Simulation summary

a short-circuited capacitor of tetragonal P4mm PbZr<sub>0.5</sub>Ti<sub>0.5</sub>O<sub>3</sub>(001) with VN(001) electrodes (17 cation planes thick, ending in (Zr,Ti)O2, ordered alloy, rock-salt VN strained to fit the film, abrupt single-domain model, at the interface that the polarization points toward) was studied in r²SCAN+rVV10 (remark: not checked against measurements), where its number of contacts per unit area between film O and electrode V atoms equals 12.6 per nm², its minimum distance between O in the film and V in the electrode equals 2.18 Å, its mean interfacial bond length between film O and electrode V equals 2.18 Å, its number of contacts per unit area between film Ti and electrode V atoms equals 12.6 per nm², its minimum distance between Ti in the film and V in the electrode equals 2.78 Å and its mean interfacial bond length between film Ti and electrode V equals 2.78 Å.